[HSE06 hybrid DFT] amorphous Si49Y43Mg8 oxide (remark: a learned potential made the glass): computed E_gap (incl. tail states) = 5.720 eV
[HSE06 hybrid DFT] amorphous Si90Al10 oxynitride with 35% N (remark: a learned potential made the glass): computed E_gap (incl. tail states) = 4.566 eV
[HSE06 hybrid DFT] a-Si-Ta-O (cation ratio Si:Ta = 94:6) (remark: a learned potential made the glass): computed E_gap (incl. tail states) = 5.811 eV
[r2SCAN meta-GGA] a-Si-Al-O (cation ratio Si:Al = 88:12) (remark: a learned potential made the glass): computed E_gap (incl. tail states) = 4.973 eV
[HSE06 hybrid DFT] amorphous silicon magnesium oxide (Si0.64Mg0.36O1.64) (remark: a learned potential made the glass): computed E_gap (incl. tail states) = 5.631 eV
[HSE06 hybrid DFT] amorphous aluminum magnesium lanthanum silicon oxide (Al0.62Mg0.17La0.15Si0.06O1.445) (remark: a learned potential made the glass): computed E_gap (incl. tail states) = 5.179 eV
[HSE06 hybrid DFT] a-Si-Mg-O (cation ratio Si:Mg = 92:8) (remark: a learned potential made the glass): computed E_gap (incl. tail states) = 5.850 eV
[HSE06 hybrid DFT] amorphous Si95Sc5 oxynitride with 23% N (remark: a learned potential made the glass): computed E_gap (incl. tail states) = 4.531 eV
[HSE06 hybrid DFT] amorphous Si85Ti8Mg7 oxynitride with 33% N (remark: a learned potential made the glass): computed E_gap (incl. tail states) = 3.532 eV
[HSE06 hybrid DFT] amorphous Al48Si40La12 oxide (remark: a learned potential made the glass): computed E_gap (incl. tail states) = 5.577 eV
[HSE06 hybrid DFT] amorphous silicon lanthanum oxide (Si0.53La0.47O1.765) (remark: a learned potential made the glass): computed E_gap (incl. tail states) = 5.630 eV
[r2SCAN meta-GGA] amorphous Ge2As3Se5 (remark: a learned potential made the glass): computed tail-to-tail band gap = 1.23 eV
[HSE06 hybrid DFT] amorphous Si82Y18 oxynitride with 9% N (remark: a learned potential made the glass): computed E_gap (incl. tail states) = 4.584 eV
[HSE06 hybrid DFT] amorphous tantalum silicon aluminum oxide (Ta0.42Si0.31Al0.27O2.075) (remark: a learned potential made the glass): computed E_gap (incl. tail states) = 5.068 eV
[HSE06 hybrid DFT] a-Si-Al-O (cation ratio Si:Al = 77:23) (remark: a learned potential made the glass): computed E_gap (incl. tail states) = 6.043 eV
[HSE06 hybrid DFT] a-SiAlScYON (17.1 at.% Si, 9.1 at.% Al, 9.1 at.% Sc, 4.4 at.% Y, 44.6 at.% O and 15.7 at.% N) (remark: a learned potential made the glass): computed E_gap (incl. tail states) = 4.475 eV